DFT results

- Cs4PtAu3 (space group P-6m2): r2SCAN+rVV10 volume 38 Å3/atom
- Rb2K2BeP2 (space group R-3m): r2SCAN+rVV10 magnetization M 0.0 μB per atom